Calculated properties

Within RPBE//rev-vdW-DF2, HCOO adsorbed on Ru(0001) with an O precoverage of 5.9 nm⁻² (slab area 1.02 × 10⁻¹⁴ cm² per cell) (remark: the same calculation in rev-vdW-DF2 missed its lab check on clean surfaces) is found to have a formation energy (against H2O(g), CH4(g) and H2(g)) of 1.80 eV and a change in adsorption energy from the clean surface (positive if weaker) of 0.23 eV.
Within HSE06 hybrid DFT, interstitial H near the interfaces of the ZrO2/SiO2/Si(001) structure (6.5 Å into the Si from interface 1, the upper (001) face of Si against SiO2, bonded to 2 Si at charge +1, bonded to 1 Si at charge -1, Fermi level at the VBM of Si, against H2 molecules) (remark: one site in one model; its depth differs with its charge; not checked against measurements) is found to have a formation energy (charge -1) of 2.41 eV.
Zr(cyclo[CCHCHCHCH])(CH3)2Cp adsorbed on Al-terminated D023-ZrAl3(110) was studied in rev-vdW-DF2 (remark: this method missed its lab check), where its formation energy (against Zr(s), CH4(g) and H2(g)) equals 10.04 eV.
SiHI2 adsorbed on a MnP-type RhSi(011) slab (axes b < a < c), Si-terminated and precovered with 8.8 Cl per nm² (slab area 1.58 × 10⁻¹⁴ cm² per cell) was studied in optB88-vdW//rev-vdW-DF2 (remark: the same calculation in rev-vdW-DF2 missed its lab check on clean surfaces), where its formation energy (against HI(g), SiH4(g) and H2(g)) equals -2.46 eV.
OH adsorbed on Mo(321) precovered with 2.4 (Cp) per nm² (1.67 nm² cell) was studied in rev-vdW-DF2 (remark: this method missed its lab check on clean surfaces; the layer rearranges into a lower form than its reference), where its formation energy (against H2O(g) and H2(g)) equals -1.60 eV.
Within HISS, V_O near the Al2O3/InP(001) interface (In-terminated InP) (5.8 Å into the amorphous Al2O3 from interface 2, the lower cation-terminated (001) face of InP against Al2O3, at a site bonded to 3 Al, Fermi level at the VBM of InP, against O2 molecules) (remark: one site in one model; a nearby site is lower; a lower state of another sort isn't counted; not converged with the cell's size; a lower structure may be missing; not checked against measurements) is found to have a formation energy (charge +2) of 4.00 eV.
Within HISS, near-interfacial O_i defect in an a-HfO2/a-InGaZn4O7 stack (host a-InGaZn4O7, depth from interface 1: 0.5 Å, bonded neighbors: 2 O at q = +2, 2 Hf and 1 Zn at q = -2, Fermi level: VBM of a-InGaZn4O7, reservoir: O2 molecules) (remark: one site in one model; the defect moves or rebonds away from this site; not checked against measurements) is found to have a formation energy (charge 0) of 0.36 eV and a formation energy (charge -1) of 3.24 eV.
Hf(N(CH3)2)2Cp(NH) adsorbed on Hf/N-terminated HfN(100) was studied in optB88-vdW//rev-vdW-DF2 (remark: the same calculation in rev-vdW-DF2 missed its lab check), where its formation energy (against Hf(s), CH4(g), NH3(g) and H2(g)) equals 2.97 eV.
near-interfacial C_i defect in an a-HfO2/a-In3GaZn2O8 stack (0.9 Å into the amorphous In3GaZn2O8 from interface 2, bonded to 3 O at charge +4, bonded to 1 In + 2 O at charge +2, Fermi level at the VBM of amorphous In3GaZn2O8, against graphite) was studied in HISS (remark: one site in one model; includes a wider rearrangement of the stack; not converged with the cell's size; not checked against measurements), where its formation energy (charge +3) equals -5.65 eV.
Within rev-vdW-DF2, CH3CH(CH2)NC(CH3)NCH(CH3)CH3* on Co/Si-terminated CoSi(100) with Si* preadsorbed at 15.4 nm⁻² (slab area 1.56 × 10⁻¹⁴ cm² per cell) (remark: this method missed its lab check on clean surfaces; the surface itself rearranges; the layer rearranges into a lower form than its reference; an adsorbed state may be short-lived; the layer is metastable) is found to have a formation energy (against CH4(g), NH3(g) and H2(g)) of 5.24 eV and a change in adsorption energy from the clean surface (positive if weaker) of 0.31 eV.
OOH on the methylcyclopentadienyl-modified Rh(111) slab (initial MeCp surface density 1.9 per nm²) (slab area 1.57 × 10⁻¹⁴ cm² per cell) was studied in rev-vdW-DF2 (remark: this method missed its lab check on clean surfaces; an adsorbed state may be short-lived), where its formation energy (against H2O(g) and H2(g)) equals 2.86 eV.
Within rev-vdW-DF2, cyclo-CCH(O)CH2CH2CCHCH2CH2 adsorbed on Ir(100) (remark: this method missed its lab check; some starts fell apart, so it may be short-lived) is found to have a formation energy (against H2O(g), CH4(g) and H2(g)) of 5.92 eV.
Within optB88-vdW//rev-vdW-DF2, single H atom on RhAl(110) (Al/Rh termination) with 5.9 preadsorbed Al(CH3) per nm² (slab area 1.01 × 10⁻¹⁴ cm² per cell) (remark: the same calculation in rev-vdW-DF2 missed its lab check on clean surfaces) is found to have a formation energy (against H2(g)) of 0.08 eV and a change in adsorption energy from the clean surface (positive if weaker) of 0.51 eV.
Within rev-vdW-DF2, Ta(CH3)2(NH)Cl on N-terminated ε-TaN(10-11) (remark: this method missed its lab check; some starts fell apart, so it may be short-lived) is found to have a formation energy (against Ta(s), CH4(g), HCl(g), NH3(g) and H2(g)) of -3.54 eV.
Within r2SCAN meta-GGA, interstitial O near the interface of amorphous HfO2 on amorphous Al2O3 (5.1 Å into the amorphous Al2O3 from interface 2, bonded to 2 O at charge +2, bonded to 3 Al at charge -2, Fermi level at the VBM of amorphous HfO2, against O2 molecules) (remark: one site in one model; the defect moves or rebonds away from this site; not checked against measurements) is found to have a formation energy (charge 0) of 0.93 eV and a formation energy (charge -1) of 2.03 eV.
interstitial O near the interfaces of the HfO2/SiO2/Si(110) structure (2.3 Å into the amorphous HfO2 from interface 3, the second interface of SiO2 with HfO2, bonded to 3 Hf + 1 O at charge 0, bonded to 2 Hf at charge -2, Fermi level at the VBM of Si, against O2 molecules) was studied in r2SCAN meta-GGA (remark: one site in one model; not converged with the cell's size; not checked against measurements), where its formation energy (charge -2) equals -1.26 eV.